transition-state theory on HSE06-D3(BJ)//r2SCAN+rVV10 run on amorphous SiO2 with 4.1 OH/nm², reaction [C5H9O2]* + MoO2Cl2 → Cl* + [C5H9O2]MoO2Cl at a full inhibitor layer of pivalic acid (bound by tBuCOOH + OH* → C5H9O2* + H2O; 2.8 per nm²), 1.45 nm² cell, gas at 10 Pa (remark: not checked against measurements; one patch of a glass that a learned potential made; the slab has a lower form; with estimated vibrations) finished: log10 of the first-order rate constant for reaction of the adsorbed species, in s⁻¹, at 400 °C = -0.8